crystal	space group	system	functional	remark	result
gas-phase dissociative electron attachment e⁻ + MoCl5(NHMe) → MoCl4(NHMe)⁻ + Cl	-	-	B2GP-PLYP-D3(BJ)//ωB97X-D3(BJ)	not checked against measurements	thermochemical threshold energy at 0 K -1.82 eV
diamond cubic Si	-	arsenic–carbon complex (As_Si–C_Si), spin state with total moment 1 μB for defect charge 0 and 0 μB for defect charge -1	r2SCAN meta-GGA	the pair isn't bound at some charges; such energies were too low in their lab check	vertical photoionization energy (electron release from charge -1) 0.24 eV; vertical emission energy if radiative (hole capture at charge -1) 0.54 eV; vertical photoionization energy (hole release from charge 0) 0.76 eV
Sn substituting for Al at the Σ3 (112)[1-10] symmetric tilt grain boundary in CsCl-type NiAl	-	substituting on the most open Al site, one solute atom per 0.80 nm²	r2SCAN meta-GGA	not checked against measurements	segregation energy from a substitutional site in bulk NiAl (negative if bound) -0.32 eV
gas-phase reaction RhF5 → RhF4 + F	-	-	CCSD(T)//PBE0-D3(BJ)	not checked against measurements; a large T1 diagnostic	reaction enthalpy at 298 K 132.0 kJ/mol
an isolated pair of neutral B and Zr atoms	-	lowest electronic state found, relative to the separate atoms	scalar-relativistic LDA	not checked against measurements	interaction energy (0.4 Å apart) 843.7 eV; interaction energy (0.45 Å apart) 609.9 eV; interaction energy (0.5 Å apart) 451.4 eV; interaction energy (0.6 Å apart) 262.2 eV; interaction energy (0.7 Å apart) 158.6 eV; interaction energy (0.8 Å apart) 95.54 eV
polar orthorhombic (Pca21) HfO2 with Al on 6.25% of the cation sites and compensating vacancies on 1.56% of the O sites	-	(001) film at -1% biaxial strain, one quasi-random Hf30Al2O63 cell	r2SCAN+rVV10	-	mean Bader charge of Al 2.60 e; mean Bader charge of Hf 2.73 e; mean Bader charge of O -1.38 e
amorphous indium gallium oxide with an atomic In:Ga ratio of 1:5	-	Ga atom (neighbours O at 1.77, 1.84 and 1.93 Å; nearest metal Ga at 2.82 Å; 1.97 Å from the defect) with the most spin in its sphere at an O vacancy (charge +1; the missing O was bonded to 1 In and 2 Ga; nearest metals Ga at 1.5 Å, Ga at 2.0 Å, In at 2.5 Å, Ga at 3.3 Å and Ga at 3.6 Å)	r2SCAN meta-GGA	not checked against measurements; a learned potential made the glass; this method's Ga and In couplings were 30 to 70% too small in two measured radicals; the isotropic part lacks core polarization; this form is never the stable one in HSE06	isotropic ⁶⁹Ga hyperfine coupling 1236 MHz; principal ⁶⁹Ga hyperfine value (smallest in size) 1173 MHz; principal ⁶⁹Ga hyperfine value (middle in size) 1175 MHz; principal ⁶⁹Ga hyperfine value (largest in size) 1360 MHz
rock salt AlN with Cr on 41.7% of the cation sites	-	stress-free, one quasi-random Al28Cr20N48 cell	r2SCAN+rVV10	an electronic state is unsure	mean Bader charge of Al 2.54 e; mean Bader charge of Cr 1.63 e; mean Bader charge of N -2.16 e
(010)-oriented monoclinic ZrO2 between two (001)-oriented TiN electrodes with O added at an areal density of 5.5 nm⁻²	-	Zr atom (bonded to 8 O at 2.10 to 2.53 Å; 3.2 Å from the defect's centre; 3.0 Å into the monoclinic ZrO2(010) from the electrode's outer plane) at H on O's site (2.0 Å into the monoclinic ZrO2(010) from the electrode's outer plane) in a stack	PBEsol ΔSCF on r2SCAN geometries	atoms' shifts narrowly missed their lab check; one small model of the interface; includes a wider rearrangement of the stack; atoms move off their sites; a final state screened by an electron from the metal, up to 1 eV under the poorly screened one; the shift's zero is unsure by a few tenths of an eV	core-level Zr 3d binding-energy shift (relative to the mean line 3 to 5.5 Å from the metal in the monoclinic ZrO2(010) without the defect) 0.19 eV; initial-state part of the Zr 3d shift (relative to the mean line 3 to 5.5 Å from the metal in the monoclinic ZrO2(010) without the defect) 0.52 eV; final-state (screening) part of the Zr 3d shift (relative to the mean line 3 to 5.5 Å from the metal in the monoclinic ZrO2(010) without the defect) -0.33 eV
a-In–Ga–Zn–O with cation ratio In:Ga:Zn = 1:1:2	-	In atom (neighbours O at 2.11, 2.15, 2.17, 2.20, 2.32 and 2.32 Å; nearest metal Zn at 3.11 Å), sample 4, generated by quenching, no defect introduced	r2SCAN meta-GGA	not checked against measurements; a learned potential made the glass	initial-state In 1s binding-energy shift (relative to its element's mean in the defect-free film) 0.03 eV
bare Ru(0001)	-	band of the antisymmetric Ru-O stretch of O bonded to C and three Ru (mixed with the skeletal bend at Ru bonded to O and 9 Ru; 2 modes per cell) at the reacting site before the step OMe* + H* → MeOH (earlier: MeOH dissociates at a bond to H), 1.0 nm² cell	rev-vdW-DF2	-	mean length of the stretching bonds 2.153 Å
electron-impact fragmentation of BClBr2 gas into the cation BClBr⁺ and the atomic anion Br⁻	-	-	PBE0-D3(BJ)//ωB97X-D3(BJ)	not checked against measurements	thermochemical threshold energy at 0 K 8.27 eV
overall reaction NbBr5(g) + (9/2) SiH3CH3(g) = NbSi2(s) + (5/2) SiBr2(g) + (27/4) H2(g) + (9/2) CH3(g)	-	-	r2SCAN+rVV10//rev-vdW-DF2	this method missed its lab check, putting depositions too far uphill	electronic reaction energy 11.39 eV; reaction free energy with each gas at 1 bar (200 °C) 5.42 eV; reaction free energy with each gas at 1 bar (300 °C) 4.34 eV; reaction free energy with each gas at 1 bar (400 °C) 3.26 eV
Cl-covered Ge(001)-2×1	-	reaction GeH4(g) + Cl* → H* + GeH3Cl(g) (exchange with a surface group; the two bonds swap partners) at a surface Ge atom, 2.56 nm² cell	r2SCAN+rVV10	not checked against measurements	adsorption energy before reaction (negative if bound) -0.12 eV; reaction energy (from the separated reactants to the separated products) 0.02 eV; reaction energy (from the separated reactants to the adsorbed products, before desorption) -0.21 eV; desorption energy of the gaseous product 0.23 eV
C	Fd-3m	30° Shockley partial, Burgers vector 1/6⟨112⟩, line along ⟨110⟩, glide plane (111), core structure: shuffle set, without the glide set's core column, dipole array with cores 12 Å apart	r2SCAN meta-GGA	not checked against measurements	core energy (core radius b) 1.662 eV/Å; line energy (core, elastic and stacking fault parts) 2.776 eV/Å; prelogarithmic elastic factor 0.580 eV/Å; excess volume per unit length 2.4 Å³/Å
TS2 for cleavage of the Al–O bond of the Al2O3 model cluster Al(OH)F(H2O)-OAl(OH)2(H2O) by H3PO4 in water	-	3 further explicit waters, etchant at 1 mol/L, a path on which the metal first binds the new group; at this point: Al-O breaks and H transfer	B3LYP-D4/C-PCM	-	Al-O distance (bond to the leaving group) 2.562 Å; magnitude of the imaginary frequency 102 cm-1